tetragonal CuAgTi₄ (P4/mmm), (110) facet, 8.2 Å slab
functional: DFT-PBEsol
surface energy: 2.12 J/m2